Computed values

Calculations on SrAl2ZrO6 in I-42m with GGA-PBE (remark: doubtful: it includes the strain energy of another functional's geometry) yield an E_f of -3.0 eV atom⁻¹.
Calculations on AlB₄As₅ in R3m, #160 with rev-vdW-DF2 yield an E_f of 0.0 eV atom⁻¹.